Within HISS, the (010) face of ZnSiO3 (zinc metasilicate) (Pnc2) (thickness t = 3.6 Å) is found to have a calculated minimum direct band gap of 5.203 eV.